Simulation summary

compound  system  functional  remark  E_seg relative to a substitutional site in bulk Mo (negative if bound) [eV]
Si at the Σ9 (114)[1-10] symmetric tilt grain boundary in bcc Mo  substituting on the most open Mo site, one solute atom per 0.84 nm²  r2SCAN  this method missed its lab check  0.36